First-principles data

## bare MgO(100), N atom (bonded to 2 C and Hf) of intact adsorbed Hf(NMe2)4, coverage 0.71 per nm²
r²SCAN on r²SCAN+rVV10 geometries results
Bader charge of N (ground state): -1.30 e
Bader charge of N (with the core hole, counting its charge): -1.20 e
adsorbate's gain of Bader electrons with the core hole (which overstates the charge transfer): 0.15

## GaN(10-10) surface with every topmost Ga capped by one NH<sub>2</sub> and every topmost N by one H, surface N atom (bonded to H and Ga, and to Mo of the adsorbate; 0.1 Å above the adsorbate-free surface's top heavy atom) beside the adsorbed product of the step N-H* + MoO2Cl2 → N-MoO2Cl* + HCl, θ = 1.01 nm⁻²
r²SCAN on r²SCAN+rVV10 geometries results
remark: the product may have lower forms
Bader charge of N (ground state): -1.35 e
Bader charge of N (with the core hole, counting its charge): -1.26 e

## beta-Si3N4 (P63/m), Al on Si's site next to C on N's site, charge 0, on the N site with 3 Si at 1.73 Å
r2SCAN meta-GGA results
Bader charge of N (one atom 2.1 Å from the defect's centre): -2.31 e
Bader charge of N (one atom 2.2 Å from the defect's centre): -1.90 e
Bader charge of N (one atom 2.3 Å from the defect's centre): -2.32 e
Bader charge of Si (mean over 2 atoms 2.4 Å from the defect's centre): 3.00 e
Bader charge of N (one atom 2.5 Å from the defect's centre): -2.32 e
Bader charge of Si (one atom 2.7 Å from the defect's centre): 3.05 e

## bare Ru(0001), N atom (bonded to 2 C and Sn; one of 2 alike) of intact adsorbed Sn(NMe2)4, coverage 0.99 per nm²
r²SCAN on r²SCAN+rVV10 geometries results
remark: partly dissociated, with a bond stretched by over 18%; at best metastable, as a reacted form is lower
Bader charge of N (ground state): -1.26 e
Bader charge of N (with the core hole, counting its charge): -1.19 e
adsorbate's gain of Bader electrons with the core hole (which overstates the charge transfer): 0.69

## clean Rh(111), N atom (bonded to N and C, and to Rh of the surface) of intact adsorbed benzotriazole, θ = 1.01 nm⁻²
r²SCAN on r²SCAN+rVV10 geometries results
Bader charge of N (ground state): -0.67 e
Bader charge of N (with the core hole, counting its charge): -0.82 e
adsorbate's gain of Bader electrons with the core hole (which overstates the charge transfer): 0.90

## β-Ga<sub>2</sub>O<sub>3</sub>, Si–N complex (SiGa–NO), charge 0, on the O site with 4 Ga at 1.87 to 2.07 Å and the Ga site with 4 O at 1.84 to 1.87 Å, atom: N with 1 Si at 1.70 Å and 3 Ga at 1.98 to 2.05 Å, part of the defect
r2SCAN meta-GGA results
Bader charge of N (ground state): -1.90 e

## diamond-cubic Ge (Fd-3m), O–N complex (O<sub>i</sub>–N<sub>Ge</sub>), at the measured lattice, charge -1, atom: N with 3 Ge at 1.90 to 1.95 Å, part of the defect
r2SCAN meta-GGA results
Bader charge of N (ground state): -1.41 e

## bare TiN (100) substrate, N atom (bonded to 2 C and Ta; N-C 1.44 Å, N-Ta 2.06 Å) of intact adsorbed Ta(NMe2)5, θ = 0.86 nm⁻²
r²SCAN on r²SCAN+rVV10 geometries results
Bader charge of N (ground state): -1.24 e